crystal; symmetry; case; method; volume [Å³/atom]
Ni2CuGaGe; Pnma, no. 62; ISPIN = 1; DFT (r2SCAN); 12.8